Calculated properties

Q: What does r²SCAN give for Si on As's site with added H near the interface of Al2O3 on As-terminated In0.5Ga0.5As(001) (3.8 Å into the In0.5Ga0.5As from interface 1, the upper As-terminated (001) face of In0.5Ga0.5As against Al2O3) (remark: one site in one model; not checked against measurements)?
A: The energy change upon passivation, with atoms supplied by or released as H2 molecules and the Fermi energy at the center of the In0.5Ga0.5As bandgap (negative when exothermic) is -0.05 eV.